First-principles data

- aqueous species Cd(C2H8N2)(H2O)4²⁺, octahedral, singlet, ligand bound by 2 amine N; ligand, in any protonation state: ethylenediamine: B3LYP-D4/C-PCM with no outer waters highest harmonic wavenumber 3831 cm-1
- aqueous [ReO2F3(H2O)], distorted octahedral, singlet: B3LYP-D4/C-PCM with no outer waters highest harmonic wavenumber 3802 cm-1